Simulation summary

- monoclinic AgAuS₂ (No. 12): DFT (r2SCAN) formation energy -0.12 eV/atom
- PrCo2B2 (I4/mmm): DFT (r2SCAN) formation energy -0.44 eV/atom
- orthorhombic LiNb₂Se₄ (No. 58): DFT (r2SCAN) formation energy -1.16 eV/atom
- tetragonal LuOCl (No. 129): DFT (r2SCAN) formation energy -3.32 eV/atom [experimental value: LuOCl (phase not stated): formation enthalpy = -227 kcal/mol, or -3.28 eV/atom (298 K)]
- tetragonal Tl₂PdCl₄ (No. 123): r2SCAN+rVV10 formation energy -1.02 eV/atom
- Pb3I4Br2 (R-3m): r2SCAN+rVV10 formation energy -0.82 eV/atom
- tetragonal BaSm₂PtO₅ (No. 127): DFT (r2SCAN) formation energy -2.92 eV/atom
- rhombohedral NaB₂AsO₆ (No. 148): DFT (r2SCAN) formation energy -2.08 eV/atom
- Y2MgGa2 (P4/mbm): DFT-PBE formation energy -0.57 eV/atom
- cubic Sr₂FeTiO₆ (No. 225): r2SCAN+U formation energy -2.81 eV/atom
- LaZrSi (I4/mmm): r2SCAN+rVV10 formation energy -0.65 eV/atom
- hexagonal RuAl₃ (No. 194): DFT (r2SCAN) formation energy -0.59 eV/atom
- tetragonal TbFe₂Si₂ (No. 139): DFT-PBEsol formation energy -0.74 eV/atom
- tetragonal ScSiTe (No. 129): r2SCAN+D4 formation energy -0.81 eV/atom
- orthorhombic RbNbO(SO₄)₂ (No. 62): DFT (r2SCAN) formation energy -1.97 eV/atom
- tetragonal BaSrFe₂O₆ (No. 123): DFT (r2SCAN) formation energy -2.24 eV/atom